First-principles data

| crystal | system | theory | remark | initial-state Zn 1s binding-energy shift (relative to its element's mean in the defect-free film) [eV] | initial-state Zn 1s binding-energy shift (relative to the same atom without the defect) [eV] |
|---|---|---|---|---|---|
| amorphous 4:1:1 indium-gallium-zinc oxide | Zn atom (neighbours O at 1.92, 1.97, 2.02 and 2.03 Å; nearest metal In at 2.91 Å; 1.92 Å from the defect) at an O vacancy (charge +2; the missing O was bonded to 2 In and 1 Zn; nearest metals Zn at 1.9 Å, In at 1.9 Å, In at 2.3 Å, In at 3.1 Å and In at 3.2 Å) | DFT (r2SCAN) | not checked against measurements; a learned potential made the glass; without the cell's charged background, about 0.2 eV higher per unit of positive charge; with the core hole its sign may differ | 0.25 | 0.31 |
| amorphous In-Zn oxide (In:Zn = 1:3) | Zn atom (bonded to 4 O; 2.80 Å from the defect) at an O vacancy holding one H (charge -1; as H on metal; the missing O was bonded to 1 In and 3 Zn; nearest metals Zn at 1.3 Å, In at 2.0 Å, Zn at 2.1 Å, Zn at 2.3 Å and Zn at 3.1 Å) | DFT (r2SCAN) | not checked against measurements; a learned potential made the glass; it may ionize in a larger cell; metals trap two of the electrons, and in HSE06 such forms are almost never as stable as charge +1; without the cell's charged background, about 0.2 eV higher per unit of positive charge; with the core hole its sign may differ | 0.03 | 0.09 |
| amorphous InZnO_x (In/Zn = 1/1) | Zn atom (bonded to 4 O; 2.82 Å from the defect) at an O vacancy holding one H (charge -1; as H on metal; the missing O was bonded to 3 In; nearest metals In at 2.1 Å, In at 2.2 Å, In at 2.3 Å, Zn at 3.1 Å and Zn at 3.2 Å) | DFT (r2SCAN) | not checked against measurements; a learned potential made the glass; it may ionize in a larger cell; metals trap two of the electrons, and in HSE06 such forms are almost never as stable as charge +1; without the cell's charged background, about 0.2 eV higher per unit of positive charge; with the core hole its sign may differ | 0.21 | -0.03 |
| amorphous Ga-Zn oxide (Ga:Zn = 1:2) | Zn atom (bonded to 4 O; 3.34 Å from the defect) at an O vacancy holding one H (charge -1; as H on metal; the missing O was bonded to 1 Ga and 3 Zn; nearest metals Zn at 1.8 Å, Zn at 1.9 Å, Ga at 2.3 Å, Zn at 2.4 Å and Zn at 3.3 Å) | DFT (r2SCAN) | not checked against measurements; a learned potential made the glass; metals trap two of the electrons, and in HSE06 such forms are almost never as stable as charge +1; includes a lasting rearrangement of the glass; without the cell's charged background, about 0.2 eV higher per unit of positive charge; with the core hole its sign may differ | -0.18 | -0.06 |
| amorphous GaZnO_x (Ga/Zn = 1/5) | Zn atom (bonded to 4 O; 3.07 Å from the defect) at an O vacancy holding two H (charge 0; as two H on metals; the missing O was bonded to 1 Ga and 3 Zn; nearest metals Ga at 1.6 Å, Zn at 2.1 Å, Zn at 2.2 Å, Zn at 3.0 Å and Zn at 3.5 Å) | DFT (r2SCAN) | not checked against measurements; a learned potential made the glass; includes a lasting rearrangement of the glass; with the core hole its sign may differ | -0.07 | -0.03 |
| amorphous InZnO_x (In/Zn = 1/2) | Zn atom (bonded to 4 O; 2.46 Å from the defect) at interstitial H (charge +1; as a hydroxyl; nearest metals Zn at 2.4 Å, Zn at 2.4 Å, Zn at 2.5 Å, Zn at 2.6 Å and In at 2.6 Å) | DFT (r2SCAN) | not checked against measurements; a learned potential made the glass; without the cell's charged background, about 0.2 eV higher per unit of positive charge; with the core hole its sign may differ | 0.43 | 0.38 |
| amorphous In-Zn oxide (In:Zn = 1:5) | Zn atom (bonded to 4 O; 2.59 Å from the defect) at interstitial H (charge -1; as a hydroxyl; nearest metals Zn at 2.5 Å, Zn at 2.6 Å, Zn at 2.6 Å, Zn at 2.7 Å and In at 2.7 Å) | DFT (r2SCAN) | not checked against measurements; a learned potential made the glass; it may ionize in a larger cell; metals trap two of the electrons, and in HSE06 such forms are almost never as stable as charge +1; includes a lasting rearrangement of the glass; without the cell's charged background, about 0.2 eV higher per unit of positive charge; with the core hole its sign may differ | -0.23 | -0.20 |
| amorphous In-Ga-Zn oxide (In:Ga:Zn = 1:4:1) | Zn atom (neighbours O at 1.92, 1.96 and 2.05 Å; H at 1.83 Å; nearest metal Ga at 2.61 Å; 1.83 Å from the defect) at an O vacancy holding one H (charge -1; as H on metal; the missing O was bonded to 1 In, 1 Ga and 2 Zn; nearest metals Zn at 1.9 Å, Zn at 2.0 Å, Ga at 2.2 Å, In at 2.2 Å and Ga at 3.4 Å) | DFT (r2SCAN) | not checked against measurements; a learned potential made the glass; metals trap two of the electrons, and in HSE06 such forms are almost never as stable as charge +1; includes a lasting rearrangement of the glass; without the cell's charged background, about 0.2 eV higher per unit of positive charge; with the core hole its sign may differ | 0.94 | 0.95 |
| amorphous GaZnO_x (Ga/Zn = 2/1) | Zn atom (neighbours O at 1.85, 1.85 and 1.95 Å; nearest metal Zn at 2.96 Å; 2.29 Å from the defect) at an O vacancy (charge +2; the missing O was bonded to 2 Ga and 1 Zn; nearest metals Ga at 2.3 Å, Zn at 2.3 Å, Ga at 2.4 Å, Ga at 3.1 Å and Ga at 3.4 Å) | DFT (r2SCAN) | not checked against measurements; a learned potential made the glass; without the cell's charged background, about 0.2 eV higher per unit of positive charge; with the core hole its sign may differ | 0.34 | 0.93 |
| amorphous 1:1:2 indium-gallium-zinc oxide | Zn atom (bonded to 3 O; to 4 O without the defect; 1.72 Å from the defect) (the higher in shift of 2 such) at an O vacancy (charge 0; the missing O was bonded to 1 Ga and 3 Zn; nearest metals Ga at 1.4 Å, Zn at 1.7 Å, Zn at 1.7 Å, Zn at 2.3 Å and Zn at 3.3 Å) | DFT (r2SCAN) | not checked against measurements; a learned potential made the glass; with the core hole its sign may differ | 0.75 | 0.90 |
| amorphous In-Zn oxide (In:Zn = 2:1) | Zn atom (bonded to 4 O; 3.42 Å from the defect) at interstitial H (charge -1; as a hydroxyl; nearest metals Zn at 2.3 Å, In at 2.5 Å, In at 2.7 Å, In at 2.8 Å and In at 2.9 Å) | DFT (r2SCAN) | not checked against measurements; a learned potential made the glass; it may ionize in a larger cell; metals trap two of the electrons, and in HSE06 such forms are almost never as stable as charge +1; without the cell's charged background, about 0.2 eV higher per unit of positive charge; with the core hole its sign may differ | -0.04 | -0.02 |
| amorphous In-Ga-Zn oxide (In:Ga:Zn = 3:1:1) | Zn atom (bonded to 5 O; 2.32 Å from the defect) at an O vacancy holding one H (charge +1; as H on metal; the missing O was bonded to 2 In, 1 Ga and 1 Zn; nearest metals Ga at 1.8 Å, Zn at 2.3 Å, In at 2.6 Å, In at 2.9 Å and In at 3.1 Å) | DFT (r2SCAN) | not checked against measurements; a learned potential made the glass; without the cell's charged background, about 0.2 eV higher per unit of positive charge; with the core hole its sign may differ | 0.29 | 0.24 |
| amorphous InGaZnO4 generated with a cooling rate of 3 K/ps | Zn atom (bonded to 4 O; 2.42 Å from the defect) (the lower in shift of 2 such) at interstitial H (charge +1; as a hydroxyl; nearest metals Ga at 2.2 Å, Zn at 2.4 Å, Zn at 2.4 Å, Zn at 2.5 Å and In at 2.7 Å) | DFT (r2SCAN) | not checked against measurements; a learned potential made the glass; without the cell's charged background, about 0.2 eV higher per unit of positive charge; with the core hole its sign may differ | -0.10 | 0.24 |
| amorphous In-Ga-Zn oxide (In:Ga:Zn = 2:1:1) | Zn atom (neighbours O at 1.90, 1.97 and 2.02 Å; H at 1.64 Å; nearest metal Zn at 2.72 Å; 1.64 Å from the defect) at an O vacancy with one H 2.3 Å away (charge -1; as H on metal; the missing O was bonded to 1 In, 1 Ga and 1 Zn; the metals nearest to the vacant site are Ga at 1.6 Å, In at 1.8 Å, Zn at 2.6 Å, Zn at 2.9 Å and Ga at 3.4 Å) | DFT (r2SCAN) | not checked against measurements; a learned potential made the glass; metals trap two of the electrons, and in HSE06 such forms are almost never as stable as charge +1; without the cell's charged background, about 0.2 eV higher per unit of positive charge; with the core hole its sign may differ | -0.21 | -0.10 |
| amorphous 1:3:6 indium-gallium-zinc oxide | Zn atom (bonded to 3 O and 1 H; to 4 O without the defect; 1.66 Å from the defect) at an O vacancy holding one H (charge -1; as H on metal; the missing O was bonded to 1 In, 1 Ga and 2 Zn; nearest metals Zn at 1.9 Å, Zn at 2.0 Å, Ga at 2.0 Å, In at 2.2 Å and Zn at 2.8 Å) | DFT (r2SCAN) | not checked against measurements; a learned potential made the glass; it may ionize in a larger cell; metals trap two of the electrons, and in HSE06 such forms are almost never as stable as charge +1; without the cell's charged background, about 0.2 eV higher per unit of positive charge; with the core hole its sign may differ | 0.70 | 0.54 |
| amorphous 1:2:1 indium-gallium-zinc oxide | Zn atom (with a share of the trapped electrons; neighbours O at 1.92, 2.07 and 2.34 Å; nearest metal In at 2.53 Å; 4.04 Å from the defect) at interstitial H (charge -1; as a hydroxyl; nearest metals Zn at 2.3 Å, Zn at 2.4 Å, Ga at 2.6 Å, Zn at 2.8 Å and Ga at 3.1 Å) | DFT (r2SCAN) | not checked against measurements; a learned potential made the glass; metals trap two of the electrons, and in HSE06 such forms are almost never as stable as charge +1; without the cell's charged background, about 0.2 eV higher per unit of positive charge; with the core hole its sign may differ | 0.91 | 0.07 |
| amorphous 1:3:2 indium-gallium-zinc oxide | Zn atom (bonded to 5 O; 2.34 Å from the defect) at interstitial H (charge +1; as a hydroxyl; nearest metals Zn at 2.3 Å, In at 2.6 Å, Ga at 2.8 Å, Zn at 2.9 Å and Ga at 2.9 Å) | DFT (r2SCAN) | not checked against measurements; a learned potential made the glass; includes a lasting rearrangement of the glass; without the cell's charged background, about 0.2 eV higher per unit of positive charge; with the core hole its sign may differ | -0.40 | -0.34 |
| amorphous In-Ga-Zn oxide (In:Ga:Zn = 10:1:1) | Zn atom (bonded to 5 O; to 4 O without the defect; 3.37 Å from the defect) at an O vacancy holding two H (charge 0; as two H on metals; the missing O was bonded to 3 In and 1 Ga; nearest metals Ga at 1.8 Å, In at 2.3 Å, In at 2.4 Å, In at 2.5 Å and In at 3.6 Å) | DFT (r2SCAN) | not checked against measurements; a learned potential made the glass; includes a lasting rearrangement of the glass; with the core hole its sign may differ | -0.42 | -0.46 |
| amorphous 2:1:2 indium-gallium-zinc oxide | Zn atom (bonded to 4 O; 3.53 Å from the defect) at an O vacancy holding one H (charge -1; as H on metal; the missing O was bonded to 2 In and 2 Zn; nearest metals In at 2.0 Å, Zn at 2.0 Å, In at 2.1 Å, Zn at 2.3 Å and Ga at 3.4 Å) | DFT (r2SCAN) | not checked against measurements; a learned potential made the glass; it may ionize in a larger cell; metals trap two of the electrons, and in HSE06 such forms are almost never as stable as charge +1; without the cell's charged background, about 0.2 eV higher per unit of positive charge; with the core hole its sign may differ | -0.16 | 0.00 |
| amorphous 3:2:1 indium-gallium-zinc oxide | Zn atom (bonded to 4 O; 2.53 Å from the defect) at interstitial H (charge +1; as a hydroxyl; nearest metals Ga at 2.3 Å, Zn at 2.5 Å, Ga at 2.7 Å, In at 2.7 Å and Ga at 3.0 Å) | DFT (r2SCAN) | not checked against measurements; a learned potential made the glass; without the cell's charged background, about 0.2 eV higher per unit of positive charge; with the core hole its sign may differ | 0.43 | 0.12 |
| amorphous In-Ga-Zn oxide (In:Ga:Zn = 5:1:6) | Zn atom (bonded to 4 O; 3.74 Å from the defect) at an O vacancy (charge 0; the missing O was bonded to 4 Zn; nearest metals Zn at 1.5 Å, Zn at 1.6 Å, Zn at 1.7 Å, Zn at 2.9 Å and Zn at 3.2 Å) | DFT (r2SCAN) | not checked against measurements; a learned potential made the glass; with the core hole its sign may differ | 0.21 | 0.01 |
| amorphous Ga-Zn oxide (Ga:Zn = 1:1) | Zn atom (bonded to 4 O and 1 H; to 5 O without the defect; 1.89 Å from the defect) at an O vacancy with one H 2.2 Å away (charge -1; as H on metal; the missing O was bonded to 1 Ga and 3 Zn; the metals nearest to the vacant site are Zn at 1.5 Å, Zn at 1.9 Å, Zn at 2.1 Å, Ga at 2.3 Å and Ga at 3.4 Å) | DFT (r2SCAN) | not checked against measurements; a learned potential made the glass; the structure isn't a minimum in HSE06; metals trap two of the electrons; without the cell's charged background, about 0.2 eV higher per unit of positive charge; with the core hole its sign may differ | 0.14 | 0.43 |
| amorphous 2:3:1 indium-gallium-zinc oxide | Zn atom (with a share of the trapped electrons; neighbours O at 1.89, 1.95 and 2.11 Å; nearest metal Ga at 2.45 Å; 1.95 Å from the defect) at an O vacancy (charge 0; the missing O was bonded to 1 In, 1 Ga and 2 Zn; nearest metals Ga at 1.3 Å, Zn at 1.8 Å, Zn at 1.9 Å, In at 2.4 Å and In at 3.3 Å) | DFT (r2SCAN) | not checked against measurements; a learned potential made the glass; with the core hole its sign may differ | 0.89 | 0.89 |
| amorphous In-Ga-Zn oxide (In:Ga:Zn = 2:1:3) | Zn atom (bonded to 4 O; to 5 O without the defect; 2.04 Å from the defect) at an O vacancy (charge 0; the missing O was bonded to 1 In and 3 Zn; nearest metals In at 1.4 Å, Zn at 1.9 Å, Zn at 2.0 Å, Zn at 2.2 Å and Zn at 3.2 Å) | DFT (r2SCAN) | not checked against measurements; a learned potential made the glass; with the core hole its sign may differ | 0.46 | 0.68 |